DFT results

Formula & Symmetry & System & Functional & Mean lattice thermal conductivity at 300 K by the Boltzmann equation in a learned potential, with one element's mass changed [W/(m K)] & Lattice thermal conductivity in its best direction at 300 K by the Boltzmann equation in a learned potential, with one element's mass changed [W/(m K)] & Lattice thermal conductivity in its worst direction at 300 K by the Boltzmann equation in a learned potential, with one element's mass changed [W/(m K)] & Ratio of the best direction's lattice thermal conductivity to the worst's at 300 K by the Boltzmann equation in a learned potential, with one element's mass changed & Mean lattice thermal conductivity with one isotope of each element at 300 K by the Boltzmann equation in a learned potential, with one element's mass changed [W/(m K)] & Mean width of the phonons, as a share of their frequency, at 300 K by the Boltzmann equation in a learned potential, with one element's mass changed [%] \\
\hline
Cu2MgSnTe4 & I-42m & temperature: 300, mass of: Mg, mass: 65.4 & Boltzmann equation in PET-MAD, on a structure that the potential relaxed and DFT didn't, with Mg's mass set to 65.4 & 6.63 & 6.98 & 5.94 & 1.18 & 6.77 & 1.28 \\